When the Al-substituted Σ27 (1 4̄ 1)/(1̄1 4̄ 5) asymmetric boundary (Ni site, θ = 35.4°) of CsCl-type NiAl (lowest arrangement found, 3.83 antisite atoms per nm²) is calculated with r²SCAN + Landauer transport (remark: this method missed its lab check on pure metals' clean boundaries; includes any change in the boundary's own structure), the specific resistance added to the clean boundary's is 0.232 fΩ m².